{"formula": "intermetallic NiCu2AgAl", "sg": "Pm, no. 6", "xc": "DFT (r2SCAN)", "E_f [eV/atom]": 0.10}
{"formula": "YTiO3 (yttrium titanium oxide)", "sg": "R3c, no. 161", "xc": "MACE-MPA-0 (machine-learned potential)", "E_f [eV/atom]": -3.31}
{"formula": "PdGeS", "sg": "Pca21, no. 29", "xc": "PET-OMat-S (machine-learned potential)", "E_f [eV/atom]": -0.44}
{"formula": "Sr2GeAsSb", "sg": "P-1, no. 2", "xc": "rMS-RPBEl", "remark": "doubtful: it includes the strain energy of another functional's geometry", "E_f [eV/atom]": -0.76}